Calculations on a single O2 molecule in an interstitial position in low-density (5.24 g/cm³) amorphous InGaZnO4 (next to a void, where at charge 0 it settles as molecular O2 in the triplet state, both O atoms lacking bonds to metal cations) with HISS (remark: a learned potential made the glass; not checked against measurements, and a related check on crystals missed; one site in one model) yield an effective U of the defect of -0.87 eV.
With HISS, we obtain for nitrogen incorporated in place of oxygen in an amorphous In-Zn-O network (In-to-Zn ratio of 1 to 2) (O site, d(O–Zn) = 1.88, 1.92, 1.94, 2.12 Å in the pristine structure) (remark: a learned potential made the glass; not checked against measurements, and a related check on crystals missed; a single hole may be bound too weakly; one site in one model) an effective U of the defect of 0.53 eV.
With HSE06, we obtain for one N atom replacing one O atom in amorphous In-Ga-Zn oxide (In:Ga:Zn atomic ratio 3:2:1) (O site with d(O–Ga) = 1.84 Å and d(O–In) = 2.08, 2.11 Å in the defect-free cell) (remark: a learned potential made the glass; not checked against measurements, and a related check on crystals missed; a single hole may be bound too weakly; one site in one model) an effective U of the defect of 0.32 eV.
With HSE06, we obtain for nitrogen incorporated in place of oxygen in an amorphous In-Ga-O network (In-to-Ga ratio of 1 to 2) (O site with d(O–Ga) = 1.82 Å and d(O–In) = 2.10, 2.21 Å in the defect-free cell) (remark: a learned potential made the glass; not checked against measurements, and a related check on crystals missed; a single hole may be bound too weakly; one site in one model) an effective U of the defect of 0.67 eV.